Simulation summary

MnPd (Pm3̄m), neutral palladium vacancy (V_Pd), 32-atom supercell by DFT-LDA (remark: doubtful) → D(E) averaged from about 0.4 eV below to about 0.4 eV above E_F 0.651 states/eV per atom
BaMgSi(100) surface (P4/nmm), 9.2 Å thick by DFT (PBEsol) → surface energy per unit area 0.8 J m-2